Computed values

HSE06-D3(BJ) on r²SCAN+rVV10 geometries gives a parallel bilayer of CdI2-type ZnBr2 on SnS2 midway between AbC AbC and AbC BcA stacking (stacking order: bottom → top, anions: uppercase, in-plane lattices: strained to match) (remark: not checked against measurements) an out-of-plane potential difference (top minus bottom, in vacuum) of 59.5 mV.